Relaxed structures from a DFT study of these cases:
- an As dangling bond (backed by one Al, one Ga and one In) with added OH near the interface of Al2O3 on As-terminated In0.5Ga0.5As(001)
- an As dangling bond (backed by one Al, one Ga and one In) near the interface of Al2O3 on As-terminated In0.5Ga0.5As(001)

They can include metastable forms and reference structures, such as a clean host or a free molecule. Learned potentials proposed many of the starting structures, and made any amorphous part.

A periodic cell (Al58As56Ga24H4In24O82), relaxed in r2SCAN:
248
Lattice="11.849 0 0 0 11.7451 0 -0.5169 -0.4714 31.2563" pbc="T T T"
As 0.886 0.685 0.206
As 7.997 2.032 0.193
As 8.119 7.749 0.238
As 4.172 4.739 0.252
H 5.28 5.762 0.439
As 10.663 4.865 0.451
As 0.689 6.525 0.554
As 3.439 9.322 0.633
As 9.61 9.697 0.623
In 11.809 2.741 1.545
In 5.783 8.734 1.539
Ga 2.636 11.455 1.583
Ga 8.536 0.005 1.722
In 5.757 2.929 1.653
Ga 2.645 5.728 1.933
Ga 9.003 5.958 1.875
In 11.688 8.635 1.903
As 4.113 1.305 2.98
As 10.089 1.386 3.107
As 7.396 4.414 3.104
As 4.197 7.211 3.202
As 7.257 10.182 3.193
As 1.425 4.104 3.292
As 1.402 10.145 3.316
As 10.131 7.306 3.526
In 5.656 -0.07 4.618
Ga 8.698 2.838 4.568
Ga 2.865 2.721 4.659
In 5.728 5.718 4.684
Ga 2.814 8.652 4.684
In 11.592 11.633 4.667
In 11.725 5.646 4.757
Ga 8.648 8.771 4.766
As 1.435 1.3 6.119
As 7.316 1.378 6.07
As 4.133 10.171 6.141
As 4.179 4.205 6.153
As 10.027 4.241 6.15
As 1.453 7.191 6.16
As 7.291 7.236 6.156
As 10.04 10.196 6.202
Ga 8.668 -0.065 7.583
In 11.684 2.787 7.573
Ga 2.803 5.705 7.579
Ga 8.681 5.768 7.592
In 5.722 8.714 7.629
In 11.669 8.669 7.609
Ga 2.763 11.596 7.621
In 5.767 2.786 7.651
As 10.065 1.349 9.045
As 1.416 4.275 9.043
As 4.135 7.185 9.047
As 4.133 1.318 9.101
As 7.34 4.311 9.096
As 10.044 7.22 9.083
As 1.407 10.14 9.1
As 7.333 10.204 9.064
In 11.641 -0.114 10.536
Ga 2.755 2.812 10.523
Ga 8.743 2.837 10.502
In 11.64 5.709 10.512
Ga 2.773 8.619 10.518
Ga 8.691 8.745 10.533
In 5.754 -0.119 10.583
In 5.713 5.769 10.564
As 1.334 1.418 12.004
As 7.382 1.417 11.986
As 10.106 4.221 12.034
As 4.12 4.258 12.017
As 1.368 7.171 11.979
As 7.305 7.283 11.995
As 4.175 10.062 11.962
As 10.065 10.192 12.039
Ga 2.746 -0.164 13.242
Ga 8.706 5.771 13.332
Ga 2.68 5.672 13.448
Ga 8.75 0.012 13.484
In 5.804 2.867 13.484
In -0.19 8.661 13.463
In 5.757 8.706 13.6
In -0.213 2.805 13.681
As 4.165 1.22 14.666
As 1.408 10.247 14.773
As 7.378 4.443 14.928
As 3.993 7.145 14.882
As 9.995 7.158 14.853
As 7.436 10.322 14.935
As 10.021 1.365 15.234
As 1.423 4.277 15.16
Ga 2.851 8.88 16.243
Ga 2.823 2.458 16.281
Ga 8.818 8.785 16.314
In 5.58 -0.162 16.363
In 5.69 5.846 16.376
Ga 8.57 2.997 16.541
In 11.544 5.833 16.502
In -0.121 -0.24 16.568
As 4.671 3.621 17.548
As 0.776 8.024 17.509
As 6.63 8.004 17.524
As 2.134 0.555 17.663
As 6.611 1.963 17.769
As 4.666 9.596 17.822
As 10.624 9.503 17.939
H 7.874 10.906 17.982
As 9.982 4.553 18.234
O 8.54 11.179 18.618
H 1.132 7.714 18.949
Al 3.117 3.889 19.432
O 1.51 4.662 19.672
O 0.023 2.058 19.812
Al -0.108 3.847 19.822
O 6.87 5.843 19.79
Al 1.564 1.076 19.928
Al 6.922 7.814 19.946
Al 8.621 5.668 20.009
Al 7.349 1.757 20.156
O 6.884 9.566 20.2
Al 8.38 10.622 20.308
O 4.54 0.265 20.407
O 2.817 2.396 20.39
O 9.027 2.36 20.389
Al 10.458 1.296 20.533
O 3.855 5.119 20.529
O 8.734 7.433 20.457
Al 5.711 10.798 20.729
O 9.979 11.411 20.72
O 5.968 2.722 20.822
O 7.193 0.157 20.904
Al 5.494 5.697 20.869
Al 4.406 1.832 20.967
Al 2.168 5.812 21.028
O 1.088 -0.053 21.149
O 5.467 7.457 21.092
O 2.671 7.501 21.387
O 11.183 3.91 21.543
O 0.436 6.394 21.541
O 8.706 4.884 21.61
Al 9.747 8.248 21.77
O -0.359 8.883 21.813
Al 4.181 8.285 22.01
O 8.883 9.754 21.951
Al 9.358 3.251 22.069
O 4.768 9.991 22.06
Al 0.617 10.438 22.217
O 10.388 1.426 22.337
Al 1.085 7.892 22.311
O 6.205 5.084 22.4
Al 6.154 3.29 22.531
O 1.961 4.733 22.497
O 4.25 2.644 22.59
Al 0.142 5.058 22.63
Al 9.732 11.259 22.557
O 7.797 2.525 22.688
Al 7.87 5.843 22.912
O 1.904 9.467 22.937
O 9.286 7.052 23.042
Al 2.678 3.292 23.1
O 11.293 11.008 23.486
Al 11.325 2.194 23.575
O 1.221 2.424 23.584
Al 4.821 10.963 23.595
O 5.897 0.765 23.684
O 4.087 7.71 23.715
O 10.089 3.403 23.783
O 8.558 -0.103 23.862
Al 7.544 1.336 23.963
O 1.274 7.379 24.025
O 3.556 0.508 24.164
O 7.03 7.073 24.193
O 6.014 3.178 24.335
O -0.3 5.284 24.342
O 8.187 4.908 24.431
O 6.191 10.034 24.365
Al 4.65 1.915 24.5
Al 2.576 8.629 24.494
Al 8.763 7.509 24.702
O 3.236 3.31 24.806
Al 5.372 7.199 24.803
O 3.785 9.96 24.82
O 9.091 9.141 24.946
Al 7.865 10.312 24.903
Al 9.906 4.698 25.086
Al -0.31 -0.334 25.198
O -0.334 1.494 25.211
Al 6.613 4.606 25.156
Al 0.862 6.227 25.287
Al 1.439 2.329 25.435
O 5.094 5.513 25.357
Al 2.986 -0.352 25.66
O 7.993 1.648 25.703
O 1.228 10.725 25.743
Al 3.616 4.638 25.943
O 9.653 6.53 25.909
O 2.458 5.894 25.967
Al 5.4 9.872 25.987
O 4.989 1.881 26.301
O 5.346 8.111 26.335
O 2.222 8.454 26.265
O 10.218 -0.124 26.386
O 2.442 1.214 26.368
Al 9.717 1.686 26.434
O 0.947 3.611 26.428
O 9.845 3.555 26.468
O 7.144 10.305 26.56
Al 6.645 2.247 26.715
O 6.798 4.025 26.78
O 0.309 6.727 26.894
O 4.387 11.04 26.89
Al 10.54 7.455 27.234
O 11.132 9.15 27.243
Al 1.093 9.529 27.258
O 3.553 3.809 27.532
Al 2.131 6.997 27.473
Al 3.546 1.977 27.585
Al 10.628 10.752 27.892
Al 1.081 3.584 28.14
Al 5.196 7.582 28.052
O 9.471 1.841 28.25
O 3.814 6.486 28.246
O 8.474 8.333 28.197
Al 7.748 9.929 28.18
Al 9.692 3.646 28.276
O 0.48 11.084 28.282
O 6.974 1.925 28.383
Al 6.75 4.782 28.372
O 6.572 6.525 28.437
O 1.768 8.442 28.615
O 1.896 2.071 28.702
O 9.1 10.998 28.721
Al 4.781 11.134 28.652
O 11.325 4.02 28.812
O 8.457 4.846 28.789
O 1.665 5.227 28.794
O 10.346 6.671 28.839
O 4.691 9.103 28.818
O 4.514 1.257 28.922
Al 3.597 4.863 29.034
O 6.591 11.054 28.993
Al 8.09 0.719 29.128
Al 8.445 6.785 29.087
O 2.983 11.002 29.203
Al 1.544 0.382 29.336
O 5.466 4.009 29.275
Al -0.111 5.661 29.436
Al 3.035 9.244 29.575
Al 5.76 2.263 29.666
H 9.535 9.425 30.456

A periodic cell (Al58As56Ga24H4In24O82), relaxed in r2SCAN:
248
Lattice="11.849 0 0 0 11.7451 0 -0.5169 -0.4714 31.2563" pbc="T T T"
As 0.877 0.69 0.217
As 7.969 2.057 0.212
As 4.143 4.721 0.238
As 8.11 7.746 0.247
As 10.645 4.846 0.433
H 5.253 5.743 0.428
As 0.668 6.511 0.54
As 3.429 9.317 0.635
As 9.6 9.698 0.63
In 5.771 8.725 1.548
In 11.794 2.739 1.556
Ga 2.623 11.447 1.591
Ga 8.522 0.005 1.731
In 5.732 2.923 1.67
Ga 2.626 5.716 1.929
Ga 8.992 5.942 1.87
In 11.676 8.62 1.905
As 4.1 1.289 2.991
As 10.078 1.378 3.113
As 7.383 4.406 3.109
As 4.186 7.193 3.198
As 7.25 10.17 3.197
As 1.415 4.096 3.296
As 1.391 10.13 3.318
As 10.123 7.285 3.524
Ga 8.686 2.826 4.577
In 5.65 11.66 4.63
Ga 2.852 2.707 4.666
In 5.717 5.708 4.692
Ga 2.806 8.636 4.686
In 11.582 11.617 4.674
In 11.717 5.634 4.768
Ga 8.641 8.752 4.769
As 1.429 1.282 6.125
As 7.314 1.359 6.077
As 4.13 10.148 6.145
As 4.174 4.186 6.157
As 10.022 4.222 6.156
As 1.452 7.173 6.166
As 7.286 7.219 6.163
As 10.036 10.173 6.204
Ga 8.668 -0.088 7.591
In 11.679 2.767 7.585
Ga 2.8 5.684 7.588
Ga 8.678 5.746 7.6
In 11.665 8.647 7.616
In 5.717 8.692 7.643
Ga 2.762 11.575 7.626
In 5.762 2.764 7.657
As 4.133 1.293 9.107
As 10.071 1.318 9.056
As 1.417 4.252 9.052
As 7.342 4.281 9.099
As 4.135 7.156 9.057
As 10.046 7.193 9.089
As 1.409 10.114 9.101
As 7.334 10.182 9.07
Ga 2.757 2.787 10.534
Ga 8.743 2.804 10.508
In 11.642 5.683 10.528
Ga 2.771 8.593 10.526
Ga 8.695 8.721 10.537
In 5.757 -0.141 10.595
In 11.659 -0.139 10.551
In 5.715 5.731 10.573
As 1.357 1.383 12.025
As 7.381 1.396 12.001
As 4.129 4.219 12.032
As 10.114 4.176 12.038
As 1.37 7.146 11.993
As 7.312 7.248 11.985
As 4.173 10.037 11.963
As 10.077 10.165 12.04
Ga 2.785 -0.179 13.282
Ga 8.719 5.738 13.32
Ga 8.752 -0.023 13.483
In 5.782 2.809 13.524
Ga 2.686 5.637 13.454
In -0.191 8.634 13.484
In 5.757 8.67 13.58
In -0.203 2.761 13.695
As 4.244 1.109 14.757
As 9.984 7.125 14.85
As 1.411 10.234 14.784
As 7.37 4.432 14.916
As 3.998 7.121 14.879
As 7.447 10.257 14.901
As 1.451 4.216 15.165
As 10.023 1.325 15.263
Ga 2.877 8.876 16.233
Ga 2.857 2.378 16.297
Ga 8.793 8.759 16.344
In 5.696 5.839 16.387
In 5.773 -0.242 16.506
Ga 8.575 3.009 16.524
In 11.557 5.786 16.455
In -0.098 11.463 16.623
As 4.672 3.614 17.546
As 0.809 7.957 17.474
As 6.619 7.988 17.538
As 2.146 0.514 17.731
As 6.634 2.001 17.782
H 8.626 11.349 17.804
As 10.669 9.391 17.919
As 4.652 9.561 17.851
As 10.006 4.578 18.245
O 7.952 10.829 18.255
H 1.145 7.644 18.919
Al 3.134 3.897 19.436
O 1.532 4.68 19.678
O 9.871 -0.117 19.798
O 0.056 2.105 19.849
Al -0.089 3.877 19.835
O 6.909 5.884 19.817
Al 1.556 1.083 19.982
Al 8.665 5.748 19.994
Al 6.935 7.864 19.952
Al 8.375 10.736 20.017
Al 7.372 1.863 20.164
O 6.928 9.589 20.297
O 4.564 0.283 20.445
Al 10.411 1.33 20.394
O 2.825 2.422 20.434
O 9.039 2.501 20.438
O 8.772 7.514 20.414
O 3.881 5.144 20.518
O 7.237 0.225 20.796
O 5.966 2.795 20.81
Al 5.759 10.835 20.755
Al 5.517 5.728 20.867
Al 4.431 1.859 20.962
Al 2.197 5.843 21.005
O 5.483 7.483 21.11
O 1.09 -0.042 21.221
O 2.686 7.526 21.386
O 0.449 6.394 21.524
O 11.197 3.889 21.582
O 8.751 5.003 21.626
Al 9.782 8.363 21.683
O 9.141 10.014 21.698
O -0.307 8.892 21.796
Al 9.319 3.363 22.049
Al 4.192 8.312 22.018
O 4.782 10.015 22.075
O 10.423 1.15 22.219
Al 1.102 7.884 22.314
Al 0.638 10.427 22.268
O 6.222 5.125 22.414
Al 6.146 3.334 22.53
O 2.012 4.791 22.493
O 4.293 2.669 22.594
Al 0.196 5.054 22.617
O 7.785 2.557 22.665
Al 9.736 11.272 22.754
Al 7.874 5.928 22.912
Al 2.705 3.32 23.041
O 9.219 7.225 22.997
O 1.921 9.453 22.974
Al 11.36 2.092 23.41
O 1.234 2.475 23.463
O 11.296 10.903 23.581
Al 4.802 10.977 23.606
O 5.884 0.779 23.682
O 10.078 3.248 23.736
O 4.091 7.722 23.725
O 8.504 -0.055 23.929
Al 7.501 1.414 23.984
O 1.262 7.351 24.027
O 3.543 0.518 24.161
O 6.053 3.181 24.343
O -0.333 5.248 24.31
O 7.036 7.056 24.26
O 8.234 4.903 24.38
O 6.164 10.055 24.398
Al 4.635 1.933 24.488
Al 2.574 8.613 24.516
Al 8.774 7.585 24.701
O 3.227 3.32 24.767
Al 5.359 7.202 24.823
O 3.769 9.97 24.844
O 9.055 9.234 24.913
Al 9.92 4.601 25.02
Al 7.803 10.372 24.975
O -0.211 1.45 25.066
Al 6.642 4.647 25.134
Al -0.264 -0.316 25.25
Al 1.428 2.345 25.349
O 5.089 5.505 25.342
Al 0.842 6.189 25.284
Al 2.974 -0.331 25.671
O 7.937 1.661 25.742
O 1.249 10.721 25.798
Al 3.606 4.636 25.921
O 9.652 6.595 25.887
O 2.451 5.892 25.957
Al 5.349 9.881 26.01
O 2.42 1.249 26.335
O 4.954 1.919 26.294
O 5.32 8.118 26.346
O 2.212 8.441 26.279
O 10.252 -0.034 26.42
O 0.928 3.627 26.361
Al 9.612 1.695 26.5
O 9.835 3.531 26.454
O 7.09 10.325 26.611
Al 6.593 2.293 26.735
O 6.806 4.066 26.767
O 0.299 6.72 26.884
O 4.361 11.075 26.906
Al 10.549 7.462 27.215
O 11.108 9.173 27.229
Al 1.085 9.529 27.276
O 3.513 3.821 27.519
Al 2.12 6.984 27.477
Al 3.501 1.992 27.575
Al 10.605 10.769 27.914
Al 1.072 3.612 28.079
Al 5.182 7.601 28.065
O 3.808 6.497 28.247
O 8.426 8.382 28.248
Al 7.701 9.965 28.233
O 9.41 1.888 28.294
Al 9.676 3.681 28.284
O 0.454 11.082 28.31
O 6.922 1.959 28.398
Al 6.739 4.814 28.366
O 6.561 6.552 28.441
O 1.749 8.44 28.625
O 1.853 2.086 28.673
O 9.063 11.046 28.716
Al 4.747 11.169 28.671
O 11.32 4.053 28.767
O 8.445 4.879 28.781
O 1.652 5.26 28.755
O 10.333 6.702 28.826
O 4.673 9.126 28.818
O 4.469 1.29 28.925
Al 3.592 4.873 29.025
O 6.552 11.099 29.036
Al 8.43 6.82 29.096
Al 8.036 0.756 29.164
O 2.957 11.016 29.212
Al 1.517 0.401 29.343
O 5.436 4.047 29.251
Al -0.117 5.687 29.414
Al 3.016 9.254 29.582
Al 5.708 2.301 29.684
H 9.528 9.421 30.462

A periodic cell (Al58As56Ga24H4In24O82), relaxed in r2SCAN:
248
Lattice="11.849 0 0 0 11.7451 0 -0.5169 -0.4714 31.2563" pbc="T T T"
As 0.881 0.695 0.19
As 8 2.039 0.199
As 4.171 4.741 0.246
As 8.106 7.748 0.229
As 10.645 4.864 0.438
H 5.277 5.765 0.444
As 0.674 6.521 0.537
As 3.428 9.33 0.631
As 9.591 9.699 0.62
In 11.793 2.744 1.533
In 5.769 8.736 1.534
In 5.744 2.933 1.645
Ga 2.621 11.464 1.574
Ga 8.521 0.009 1.717
Ga 2.628 5.731 1.918
Ga 8.987 5.963 1.865
In 11.674 8.635 1.885
As 4.09 1.317 2.972
As 10.07 1.395 3.099
As 7.376 4.423 3.095
As 4.172 7.218 3.192
As 7.232 10.192 3.186
As 1.402 4.114 3.28
As 1.378 10.153 3.301
As 10.111 7.316 3.514
In 5.626 -0.061 4.608
Ga 2.837 2.732 4.647
Ga 8.673 2.848 4.556
In 5.7 5.724 4.672
In 11.698 5.654 4.744
Ga 2.784 8.661 4.67
In 11.566 11.638 4.655
Ga 8.622 8.782 4.751
As 1.4 1.316 6.106
As 7.279 1.395 6.057
As 4.142 4.222 6.143
As 9.992 4.258 6.139
As 1.416 7.207 6.149
As 7.256 7.252 6.14
As 4.095 10.186 6.129
As 10.003 10.213 6.189
Ga 8.627 -0.047 7.566
In 5.726 2.801 7.638
In 11.645 2.8 7.558
Ga 2.764 5.723 7.565
Ga 8.64 5.786 7.575
In 5.682 8.727 7.613
In 11.626 8.684 7.593
Ga 2.723 11.614 7.607
As 10.018 1.372 9.031
As 1.369 4.296 9.027
As 4.087 7.208 9.034
As 7.284 10.228 9.046
As 4.082 1.344 9.089
As 7.291 4.336 9.08
As 9.993 7.243 9.068
As 1.356 10.165 9.083
In 11.591 -0.09 10.522
Ga 2.702 2.839 10.512
Ga 8.69 2.861 10.482
In 11.589 5.73 10.489
Ga 2.717 8.644 10.498
Ga 8.635 8.769 10.514
In 5.703 -0.096 10.564
In 5.662 5.791 10.551
As 4.106 10.097 11.938
As 7.325 1.446 11.965
As 1.27 1.452 11.995
As 4.062 4.288 12.006
As 10.045 4.253 12.013
As 1.308 7.197 11.959
As 7.239 7.321 11.98
As 10.009 10.215 12.019
Ga 2.687 -0.126 13.226
Ga 8.644 5.808 13.303
Ga 2.616 5.704 13.431
In 11.59 8.676 13.444
Ga 8.686 0.032 13.454
In 5.737 2.883 13.467
In 5.674 8.743 13.579
In 11.571 2.853 13.667
As 4.112 1.233 14.657
As 1.335 10.274 14.746
As 9.919 7.189 14.845
As 7.307 4.489 14.887
As 3.9 7.196 14.872
As 7.346 10.369 14.903
As 9.938 1.403 15.209
As 1.35 4.327 15.151
Ga 2.758 2.493 16.244
Ga 2.793 8.963 16.244
In 5.621 5.899 16.331
Ga 8.692 8.817 16.265
In 5.55 -0.108 16.394
In -0.163 -0.179 16.525
Ga 8.471 3.038 16.503
In 11.457 5.87 16.51
As 4.593 3.69 17.484
As 6.566 8.025 17.513
As 0.638 8.105 17.54
As 2.097 0.568 17.627
As 6.489 2.064 17.734
As 4.618 9.627 17.821
As 10.487 9.571 17.874
H 8.733 0.086 18.116
As 9.977 4.516 18.236
O 8.238 0.069 18.941
H 0.928 7.817 19
Al 3.139 3.88 19.427
O 1.53 4.639 19.675
O 0.058 2.029 19.829
Al -0.087 3.817 19.818
O 6.895 5.855 19.769
Al 1.604 1.055 19.921
Al 6.959 7.815 19.927
Al 7.45 1.565 20.034
Al 8.642 5.653 20.004
O 6.958 9.584 20.146
O 2.885 2.358 20.345
O 4.606 0.221 20.351
O 9.071 2.312 20.421
O 8.767 7.424 20.447
Al 8.41 10.65 20.402
O 3.889 5.106 20.521
Al 10.505 1.258 20.572
O 6.079 2.617 20.799
Al 5.768 10.778 20.775
O 10.057 11.351 20.754
Al 4.49 1.794 20.92
Al 5.526 5.697 20.858
Al 2.198 5.788 21.033
O 1.139 -0.08 21.143
O 7.214 0.112 21.109
O 5.504 7.464 21.084
O 2.704 7.478 21.385
O 11.21 3.886 21.535
O 8.737 4.869 21.599
O 0.47 6.369 21.55
Al 9.78 8.226 21.772
O -0.323 8.861 21.808
Al 4.206 8.271 22.014
O 8.914 9.728 21.993
Al 9.379 3.232 22.063
O 4.808 9.973 22.074
Al 0.66 10.416 22.217
Al 1.118 7.869 22.315
O 10.436 1.37 22.37
O 6.243 5.051 22.368
O 4.297 2.605 22.548
Al 6.22 3.242 22.492
O 1.996 4.699 22.488
Al 0.173 5.023 22.63
Al 9.788 11.226 22.605
O 7.859 2.52 22.745
Al 7.899 5.817 22.903
O 1.949 9.443 22.93
O 9.316 7.029 23.038
Al 2.729 3.255 23.075
O 11.351 10.963 23.51
Al 11.366 2.179 23.581
O 1.263 2.402 23.571
Al 4.865 10.945 23.613
O 5.942 0.735 23.73
O 4.118 7.694 23.716
O 10.142 3.397 23.771
O 8.613 -0.136 23.904
Al 7.593 1.301 23.972
O 1.309 7.367 24.029
O 3.593 0.494 24.164
O 7.056 7.05 24.18
O 6.027 3.173 24.31
O -0.262 5.272 24.341
O 8.221 4.894 24.426
O 6.228 9.996 24.374
Al 4.694 1.9 24.495
Al 2.611 8.613 24.499
Al 8.788 7.477 24.698
O 3.274 3.291 24.788
Al 5.405 7.187 24.804
O 3.82 9.946 24.828
Al 7.897 10.282 24.922
O 9.115 9.104 24.974
Al 6.639 4.584 25.138
Al 9.941 4.68 25.08
Al -0.261 -0.342 25.214
O -0.284 1.481 25.213
Al 0.9 6.207 25.287
Al 1.485 2.322 25.423
O 5.127 5.5 25.352
Al 3.023 -0.362 25.663
O 8.027 1.633 25.714
O 1.272 10.711 25.756
Al 3.651 4.621 25.927
O 9.685 6.505 25.906
O 2.497 5.882 25.965
Al 5.431 9.857 25.997
O 5.02 1.876 26.302
O 5.378 8.096 26.338
O 2.256 8.437 26.269
O 10.261 -0.13 26.397
O 2.477 1.206 26.365
Al 9.745 1.673 26.444
O 0.988 3.606 26.414
O 9.882 3.539 26.466
O 7.168 10.302 26.573
Al 6.676 2.235 26.714
O 6.826 4.013 26.767
O 0.343 6.71 26.893
O 4.419 11.031 26.895
Al 10.577 7.44 27.217
O 11.162 9.137 27.242
Al 1.126 9.514 27.261
O 3.582 3.802 27.523
Al 2.167 6.98 27.475
Al 3.577 1.971 27.58
Al 10.656 10.737 27.899
Al 1.113 3.582 28.127
Al 5.228 7.574 28.056
O 8.48 8.337 28.216
Al 7.768 9.932 28.195
O 9.499 1.838 28.26
Al 9.722 3.642 28.273
O 3.848 6.479 28.25
O 0.508 11.067 28.288
O 7.002 1.926 28.386
Al 6.777 4.77 28.359
O 6.602 6.512 28.43
O 1.797 8.427 28.617
O 1.922 2.067 28.695
O 9.126 10.999 28.725
Al 4.807 11.133 28.657
O 11.357 4.021 28.803
O 8.483 4.838 28.78
O 1.696 5.229 28.781
O 10.366 6.668 28.825
O 4.72 9.096 28.823
O 4.538 1.254 28.922
Al 3.634 4.854 29.026
O 6.615 11.059 29.005
Al 8.119 0.723 29.134
Al 8.464 6.779 29.078
O 3.009 10.999 29.204
Al 1.568 0.379 29.331
O 5.488 4.008 29.27
Al -0.08 5.667 29.41
Al 3.06 9.239 29.574
Al 5.783 2.261 29.664
H 9.51 9.435 30.453

A periodic cell (Al58As56Ga24H4In24O82), relaxed in HSE06:
248
Lattice="11.849 0 0 0 11.7451 0 -0.5169 -0.4714 31.2563" pbc="T T T"
As 0.882 0.694 0.191
As 8.002 2.043 0.198
As 4.188 4.748 0.242
As 8.109 7.751 0.241
As 10.655 4.864 0.432
H 5.288 5.778 0.441
As 0.669 6.52 0.534
As 3.421 9.316 0.631
As 9.588 9.692 0.626
In 11.795 2.744 1.53
In 5.767 8.738 1.528
In 5.741 2.932 1.639
Ga 2.628 11.464 1.569
Ga 8.519 0.007 1.715
Ga 2.632 5.734 1.906
Ga 8.99 5.956 1.861
In 11.675 8.633 1.878
As 4.099 1.315 2.968
As 10.074 1.393 3.092
As 7.373 4.416 3.088
As 4.179 7.218 3.183
As 7.229 10.19 3.179
As 1.399 4.118 3.269
As 1.377 10.151 3.291
As 10.119 7.313 3.506
In 5.629 -0.065 4.606
Ga 2.835 2.731 4.641
Ga 8.675 2.844 4.553
In 11.569 11.634 4.646
In 5.702 5.723 4.662
In 11.7 5.654 4.739
Ga 2.784 8.659 4.663
Ga 8.622 8.777 4.744
As 1.395 1.313 6.1
As 7.278 1.392 6.053
As 4.147 4.222 6.134
As 9.999 4.256 6.134
As 1.413 7.206 6.145
As 7.253 7.248 6.134
As 4.099 10.184 6.124
As 10.009 10.21 6.181
Ga 8.629 -0.052 7.563
In 5.727 2.801 7.63
In 11.646 2.798 7.554
Ga 2.765 5.721 7.562
Ga 8.643 5.783 7.572
In 5.683 8.724 7.607
In 11.627 8.683 7.589
Ga 2.724 11.613 7.603
As 10.024 1.369 9.029
As 1.366 4.293 9.024
As 4.093 7.207 9.031
As 7.282 10.222 9.043
As 4.089 1.344 9.084
As 7.287 4.333 9.076
As 9.999 7.241 9.065
As 1.352 10.162 9.08
In 11.593 -0.092 10.521
Ga 2.705 2.838 10.511
Ga 8.689 2.857 10.48
In 11.592 5.729 10.488
In 5.663 5.788 10.547
Ga 2.718 8.643 10.496
Ga 8.637 8.765 10.513
In 5.704 -0.098 10.558
As 4.114 10.097 11.935
As 7.32 1.442 11.965
As 1.268 1.451 11.993
As 4.069 4.288 12.007
As 10.049 4.252 12.01
As 1.307 7.195 11.96
As 7.234 7.317 11.979
As 10.014 10.213 12.019
Ga 2.692 -0.125 13.223
Ga 8.642 5.802 13.303
Ga 2.619 5.703 13.434
In 11.591 8.673 13.444
Ga 8.686 0.028 13.454
In 5.737 2.88 13.468
In 5.673 8.739 13.576
In 11.573 2.853 13.662
As 4.113 1.238 14.663
As 1.337 10.271 14.742
As 9.922 7.186 14.844
As 7.302 4.483 14.894
As 3.908 7.198 14.876
As 7.336 10.364 14.902
As 9.945 1.404 15.205
As 1.343 4.326 15.151
Ga 2.753 2.494 16.25
Ga 2.794 8.967 16.245
In 5.621 5.898 16.334
Ga 8.69 8.814 16.259
In 5.55 -0.106 16.389
In -0.157 -0.178 16.511
Ga 8.477 3.036 16.509
In 11.454 5.87 16.511
As 4.604 3.682 17.487
As 6.557 8.031 17.513
As 0.628 8.111 17.522
As 2.102 0.554 17.625
As 6.487 2.059 17.738
As 4.626 9.631 17.816
As 10.494 9.578 17.853
H 8.743 0.088 18.142
As 9.985 4.513 18.243
O 8.243 0.073 18.959
H 0.918 7.828 18.982
Al 3.147 3.873 19.437
O 1.54 4.632 19.684
O 0.06 2.023 19.835
Al -0.077 3.81 19.831
O 6.902 5.864 19.777
Al 1.605 1.044 19.924
Al 6.961 7.818 19.93
Al 7.457 1.561 20.046
Al 8.647 5.66 20.013
O 6.961 9.586 20.152
O 2.893 2.35 20.348
O 4.609 0.217 20.36
O 9.077 2.31 20.432
Al 8.409 10.655 20.417
O 3.897 5.107 20.521
O 8.77 7.428 20.451
Al 10.511 1.256 20.588
O 6.085 2.611 20.805
Al 5.769 10.776 20.781
O 10.054 11.354 20.771
Al 4.498 1.789 20.923
Al 5.533 5.701 20.863
Al 2.208 5.787 21.036
O 1.127 -0.09 21.139
O 7.212 0.11 21.117
O 5.507 7.464 21.091
O 2.708 7.478 21.385
O 11.225 3.878 21.548
O 8.746 4.867 21.603
O 0.482 6.361 21.552
Al 9.77 8.229 21.782
O -0.331 8.848 21.815
Al 4.207 8.272 22.017
O 8.914 9.732 22
Al 9.383 3.229 22.071
O 4.807 9.973 22.079
Al 0.644 10.408 22.214
Al 1.12 7.864 22.314
O 10.438 1.371 22.382
O 6.251 5.045 22.367
O 4.306 2.605 22.548
Al 6.224 3.235 22.497
O 2.015 4.706 22.491
Al 0.194 5.018 22.636
Al 9.784 11.227 22.618
O 7.863 2.516 22.753
Al 7.901 5.805 22.906
O 1.937 9.44 22.926
O 9.291 7.034 23.041
Al 2.744 3.263 23.073
O 11.346 10.957 23.516
Al 11.381 2.191 23.574
O 1.274 2.424 23.558
Al 4.861 10.947 23.618
O 5.941 0.737 23.738
O 4.116 7.7 23.719
O 10.15 3.399 23.774
O 8.604 -0.141 23.915
Al 7.589 1.3 23.98
O 1.312 7.363 24.026
O 3.598 0.495 24.166
O 7.043 7.019 24.208
O 6.034 3.174 24.314
O -0.254 5.272 24.343
O 8.229 4.891 24.431
O 6.214 9.994 24.38
Al 4.696 1.901 24.5
Al 2.604 8.617 24.492
Al 8.774 7.461 24.707
O 3.279 3.292 24.785
Al 5.389 7.182 24.813
O 3.81 9.949 24.828
Al 7.882 10.273 24.924
O 9.087 9.088 24.98
Al 6.635 4.6 25.131
Al 9.949 4.676 25.081
Al -0.248 -0.323 25.212
O -0.242 1.482 25.191
Al 0.903 6.214 25.289
Al 1.495 2.325 25.411
O 5.111 5.495 25.351
Al 3.024 -0.357 25.664
O 8.017 1.634 25.721
O 1.273 10.719 25.762
Al 3.638 4.618 25.932
O 9.695 6.504 25.906
O 2.497 5.889 25.969
Al 5.42 9.852 26
O 5.015 1.885 26.303
O 5.361 8.093 26.343
O 2.239 8.443 26.257
O 10.28 -0.098 26.399
O 2.482 1.211 26.36
O 1.006 3.607 26.409
Al 9.716 1.68 26.464
O 9.881 3.532 26.467
O 7.155 10.29 26.574
Al 6.666 2.255 26.709
O 6.823 4.03 26.763
O 0.349 6.716 26.897
O 4.415 11.031 26.892
Al 10.582 7.44 27.217
O 11.154 9.142 27.238
Al 1.118 9.52 27.256
O 3.576 3.804 27.527
Al 2.17 7.001 27.462
Al 3.57 1.975 27.579
Al 10.654 10.744 27.893
Al 1.115 3.578 28.121
Al 5.22 7.575 28.062
O 8.471 8.343 28.235
Al 7.761 9.934 28.194
O 9.479 1.849 28.269
Al 9.715 3.649 28.277
O 3.835 6.486 28.256
O 0.504 11.062 28.292
O 6.991 1.934 28.378
Al 6.771 4.777 28.358
O 6.593 6.517 28.438
O 1.804 8.441 28.604
O 1.918 2.062 28.69
O 9.119 11.008 28.708
Al 4.805 11.139 28.651
O 11.355 4.019 28.79
O 8.476 4.847 28.777
O 1.692 5.211 28.795
O 10.364 6.667 28.819
O 4.721 9.1 28.824
O 4.534 1.257 28.919
Al 3.615 4.859 29.025
O 6.613 11.068 29
Al 8.1 0.724 29.128
Al 8.46 6.784 29.083
O 3.014 11.003 29.207
Al 1.568 0.377 29.33
O 5.486 4.012 29.268
Al -0.084 5.66 29.406
Al 3.062 9.245 29.572
Al 5.777 2.268 29.656
H 9.492 9.442 30.458
